First-principles data

At the r²SCAN level, the La-Ni-Cu compound La2Ni5Cu5 (Pmmm, no. 47) shows a C_abs/V of a small sphere in water (400–700 nm) of 17 μm²/μm³ and a C_abs/V of a small sphere in water (700–1350 nm) of 3.8 μm²/μm³.
According to r²SCAN, the Ni-Rh-Pd compound Ni6RhPd (P4/mmm, no. 123) has a C_abs/V of a small sphere in water (400–700 nm) of 13 μm²/μm³ and a C_abs/V of a small sphere in water (700–1350 nm) of 3.2 μm²/μm³.
At the r²SCAN level, the Mg-V-Ir compound MgV4Ir5 (P4/mmm, no. 123) shows a C_abs/V of a small sphere in water (400–700 nm) of 8.9 μm²/μm³ and a C_abs/V of a small sphere in water (700–1350 nm) of 3.8 μm²/μm³.
At the r²SCAN level, NiAs-type TiAs (P63/mmc) shows a C_abs/V of a small sphere in water (400–700 nm) of 14 μm²/μm³ and a C_abs/V of a small sphere in water (700–1350 nm) of 6.7 μm²/μm³.